First-principles data

Q: What does r2SCAN+rVV10 give for La2InBi5 (No. 65)?
A: The plasma frequency is 4.64 eV, the Fermi velocity v_F (rms) is 6.83 ×10⁵ m/s, the bulk resistivity × electron mean free path is 16.9 ×10⁻¹⁶ Ω m², the ħω_p,min is 4.22 eV, the ħω_p (max) is 5.07 eV and the ρλ product along the best axis is 14.6 ×10⁻¹⁶ Ω m².

Task: estimate the r2SCAN result for Ca2Rh4GaSn3 (No. 115).
Answer: plasma frequency 3.99 eV, Fermi velocity v_F (rms) 5.18 ×10⁵ m/s, bulk resistivity × electron mean free path 16.8 ×10⁻¹⁶ Ω m², ħω_p,min 3.32 eV, ħω_p (max) 4.29 eV and ρλ product along the best axis 14.3 ×10⁻¹⁶ Ω m²

Q: What does r2SCAN+U give for CaCu2GaF8 (No. 12)?
A: The plasma frequency is 0.67 eV, the Fermi velocity v_F (rms) is 0.64 ×10⁵ m/s, the bulk resistivity × electron mean free path is 77.0 ×10⁻¹⁶ Ω m², the ħω_p,min is 0.25 eV, the ħω_p (max) is 0.83 eV and the ρλ product along the best axis is 48.0 ×10⁻¹⁶ Ω m².

Task: estimate the r2SCAN result for Sc3Au2Hg3 (No. 189).
Answer: plasma frequency 4.78 eV, Fermi velocity v_F (rms) 5.08 ×10⁵ m/s, bulk resistivity × electron mean free path 11.7 ×10⁻¹⁶ Ω m², ħω_p,min 3.89 eV, ħω_p (max) 6.18 eV and ρλ product along the best axis 6.99 ×10⁻¹⁶ Ω m²

Q: What does r2SCAN give for PtAg5Zn6 (No. 71)?
A: The plasma frequency is 7.35 eV, the Fermi velocity v_F (rms) is 11.4 ×10⁵ m/s, the bulk resistivity × electron mean free path is 10.8 ×10⁻¹⁶ Ω m², the ħω_p,min is 6.74 eV, the ħω_p (max) is 7.73 eV and the ρλ product along the best axis is 9.76 ×10⁻¹⁶ Ω m².

Q: What does r2SCAN give for RbMnTc2O8 (P-3)?
A: The plasma frequency is 0.82 eV, the Fermi velocity v_F (rms) is 0.97 ×10⁵ m/s, the bulk resistivity × electron mean free path is 77.0 ×10⁻¹⁶ Ω m², the ħω_p,min is 0.54 eV, the ħω_p (max) is 0.93 eV and the ρλ product along the best axis is 63.3 ×10⁻¹⁶ Ω m².

Q: What does r2SCAN give for ZrVSi (No. 139)?
A: The plasma frequency is 3.33 eV, the Fermi velocity v_F (rms) is 4.06 ×10⁵ m/s, the bulk resistivity × electron mean free path is 18.9 ×10⁻¹⁶ Ω m², the ħω_p,min is 2.47 eV, the ħω_p (max) is 3.69 eV and the ρλ product along the best axis is 15.8 ×10⁻¹⁶ Ω m².

Task: estimate the r2SCAN result for Ca3Ir2Al2 (No. 57).
Answer: plasma frequency 2.10 eV, Fermi velocity v_F (rms) 2.98 ×10⁵ m/s, bulk resistivity × electron mean free path 36.0 ×10⁻¹⁶ Ω m², ħω_p,min 1.78 eV, ħω_p (max) 2.36 eV and ρλ product along the best axis 29.4 ×10⁻¹⁶ Ω m²